the InTaO4 (110)/Gd2O3 (110) interface was studied in r2SCAN+rVV10 with HSE06 band edges (remark: 4f levels left out), where its ΔEv (film relative to the substrate) equals -0.45 eV and its ΔEc (film relative to the substrate) equals -0.48 eV.